DFT results

With r2SCAN shifted to the HSE06 gap + SOC, we obtain for Li₂SrPuO₆ (space group R3̄, #148) a theoretical excess of the optical onset over the energy gap of 0.02 eV, a direct optical absorption onset E_onset at 10 μm⁻¹ of 2.27 eV, an absorption coefficient at 589 nm from direct transitions of 0.00 per μm and an ideal solar cell efficiency for a 0.5 μm thick absorber with direct absorption only of 15.8 %.
With r2SCAN, we obtain for La₂NiAl (space group R3m, #160) an imaginary part of the dielectric constant due to interband transitions at 0.5 eV of 84, an imaginary part of the dielectric constant due to interband transitions at 0.75 eV of 51, an imaginary part of the dielectric constant due to interband transitions at 1 eV of 32, an imaginary part of the dielectric constant due to interband transitions at 1.25 eV of 31, an imaginary part of the dielectric constant due to interband transitions at 1.5 eV of 26 and an imaginary part of the dielectric constant due to interband transitions at 2 eV of 23.
Calculations on γ-TeO₂ (space group P2₁2₁2₁, #19) with r2SCAN yield an energy offset between the first and second valence bands of 0.21 eV.
With r2SCAN, we obtain for Fe₃B₄ (space group Immm, #71) a L* of 74, a color coordinate a* of 1, a b* coordinate in CIELAB colour space of 2 and a CIE 1976 a,b chroma of 2.